Calculated properties

DFT-r2SCAN predicts that tetragonal Ag₂MgZn₂ (P4/mbm, tetragonal) has an avg. Bader charge (Mg) of 1.51 e, an avg. Bader charge (Ag) of -0.75 e and an avg. Bader charge (Zn) of -0.01 e.

DFT-r2SCAN gives petedunnite (CaO₆Si₂Zn) (C2/c, monoclinic) an avg. Bader charge (Ca) of 1.64 e, an avg. Bader charge (Zn) of 1.43 e, an avg. Bader charge (Si) of 3.32 e and an avg. Bader charge (O) of -1.62 e.

DFT-r2SCAN gives orthorhombic InLa₆Si₂ (Immm, orthorhombic) an avg. Bader charge (La) of 0.86 e, an avg. Bader charge (In) of -1.96 e and an avg. Bader charge (Si) of -1.59 e.

DFT-r2SCAN gives tetragonal Ag₂O₄Ra (I4₁/a, tetragonal) an avg. Bader charge (Ag) of 1.15 e, an avg. Bader charge (Ra) of 1.67 e and an avg. Bader charge (O) of -0.99 e.

DFT-r2SCAN gives tetragonal Al₄InLa₂Zn₃ (P4̄m2, tetragonal) an avg. Bader charge (La) of 1.38 e, an avg. Bader charge (Zn) of -1.30 e, an avg. Bader charge (In) of -1.04 e and an avg. Bader charge (Al) of 0.55 e.

DFT-r2SCAN gives cubic Cs₉O₃Tl₄ (I23, cubic) an avg. Bader charge (Cs) of 0.70 e, an avg. Bader charge (Tl) of -0.49 e and an avg. Bader charge (O) of -1.46 e.

DFT-r2SCAN gives Sc2MgCrC (P4/mmm) an avg. Bader charge (Sc) of 1.38 e, an avg. Bader charge (Cr) of -0.62 e and an avg. Bader charge (C) of -2.19 e.

r²SCAN+rVV10 predicts that monoclinic BaPt₄Sb₆ (C2/c, monoclinic) has an avg. Bader charge (Ba) of 1.42 e, an avg. Bader charge (Pt) of -0.92 e and an avg. Bader charge (Sb) of 0.38 e.

r²SCAN+rVV10 predicts that P4O9 (R-3c) has an avg. Bader charge (P) of 3.47 e and an avg. Bader charge (O) of -1.54 e.

DFT-r2SCAN predicts that WNi9Zn2 (P4/mmm) has an avg. Bader charge (W) of 0.87 e, an avg. Bader charge (Ni) of -0.16 e and an avg. Bader charge (Zn) of 0.31 e.

DFT-r2SCAN predicts that rhombohedral B₃C₃Mn₂₃ (R3m, rhombohedral) has an avg. Bader charge (Mn) of 0.35 e, an avg. Bader charge (B) of -1.13 e and an avg. Bader charge (C) of -1.52 e.

DFT-r2SCAN predicts that cubic OY₄ (Pm3̄m, cubic) has an avg. Bader charge (Y) of 0.40 e and an avg. Bader charge (O) of -1.60 e.